Calculated properties

We ran r²SCAN+SOC on the (11-20) surface of Rb2NaRhBr6 (P-3m1) (11.0 Å film) (remark: doubtful: it includes the strain energy of another functional's geometry) and found that its γ_surf is 0.15 J m-2. When Ta substituting for Hf (Ta_Hf) (site 2 of 2) in TiHf2NbO8 (No. 25) (site fraction 1/4) is calculated with HSE, the N(E) within ~0.4 eV of EF is 0.075 states/eV per atom. We ran HSE on a (100)-oriented surface of NbZnGa (No. 129) (film 7.3 angstroms in thickness) and found that its N(E) within ~0.2 eV of EF is 0.427 states/eV per atom. When orthorhombic bismuth manganese trioxide is calculated with r²SCAN+rVV10, the N(E) within ~0.4 eV of EF is 0.136 states/eV per atom, the electron spin polarization in an energy window around EF is 100 % and the largest on-site spin moment is 3.593 μB. In experiments on BiMnO3 (monoclinic perovskite, C2), the ordered moment is 3.2 μB (for Mn, 20 K, neutron powder diffraction).